Calculated properties

compound & symmetry & method & remark & result \\
\hline
Pd₂GaSb & Pmn2₁, No. 31 & r2SCAN meta-GGA & - & density 9.40 g/cm³; energy above competing phases 35 meV/atom; cohesive energy 3.90 eV/atom; states at Fermi level 0.27 per eV per atom \\
Eu₆O₅Br₄ & P4̄m2, No. 115 & DFT (PBE) & - & density 6.03 g/cm³; energy above competing phases 137 meV/atom; cohesive energy 4.68 eV/atom; states at Fermi level 1.79 per eV per atom \\
Ba2V3O9 & P21 & r²SCAN+U & - & calculated band gap 1.70 eV \\
NaTbO₂ & I4₁/amd, No. 141 & HSE06 hybrid DFT & 4f levels left out & calculated least direct gap 5.56 eV \\
Mn4Co4NiSn & R-3m & DFT (PBE) & - & largest atomic moment 3.08 μB; magnetisation 1.67 T; size of the spin polarisation at Fermi level 100 %; lead of parallel spins over the best other order 76.4 meV per magnetic atom \\
NaCo₂O₄H & P3̄m1, No. 164 & r2SCAN meta-GGA & - & density 5.08 g/cm³; energy above competing phases 2 meV/atom; cohesive energy 4.44 eV/atom \\
MnP-type WP & - & DFT (PBE) & - & bulk modulus 221 GPa \\
NpGa₆ & I4/mcm, No. 140 & r2SCAN meta-GGA & - & formation energy -0.26 eV/atom \\